Computed values

1. Ir(111), with a quarter layer of O in fcc hollows (2×2), Se atom (bonded to 2 H, and to Ir of the surface) of intact adsorbed H2Se, coverage 0.98 per nm²: r2SCAN ΔSCF on r2SCAN+rVV10 geometries (remark: its lab check passed, but had no case like this; its calibration, in a metal, may not carry over) Se 3d5/2 binding energy (referenced to the Fermi level, calibrated to one measured line) 56.07 eV